Computed values

Crystal & Case & Functional & Remark & r$_{min}$(Ni–Rh) measured from the solute [Å] & Ni solute charge from Bader analysis [e] & Hirshfeld-partitioned magnetic moment of solute Ni [Bohr magnetons] & Site volume of the Ni solute from Voronoi tessellation [Å3] \\
\hline
Rh(111)/double-layer graphene coincidence interface containing Ni & most stable site, solute coverage 1 atom/0.81 nm², coincidence of 13:16 surface cells, twist angle 13.9°, in-plane strain in graphene of -1.6% and -1.6% & r2SCAN+rVV10 & an idealized interface, with no sites tried inside the graphene & 2.59 & 0.34 & 1.04 & 13.1 \\